Simulation summary

rev-vdW-DF2 predicts that solid La(hmds)(C5Me5)2 (crystalline molecular solid, P-3 symmetry, primitive-cell Z = 6) has a mean r(La–N) of 2.374 Å, a mean r(La–C) of 2.860 Å, a closest approach of hydrogen atoms in different molecules of 2.13 Å, a shortest intermolecular C···H distance of 2.73 Å and a closest approach of carbon atoms in different molecules of 3.41 Å.